| compound | symmetry | method | energy of mixing ΔE_mix (reference states: Li2SnO3 and Li2SnS3, both in space group Cmc21) [meV/atom] |
|---|---|---|---|
| Sn2Li4S5O | No. 8 | PBEsol | 35.38 |